{"formula": "gas-phase oxidative addition NbCp(CO)3 + HI → NbHCpI(CO)3", "xc": "ωB97X-D3(BJ)", "Hirshfeld charge on the Nb in the product [e]": 0.34}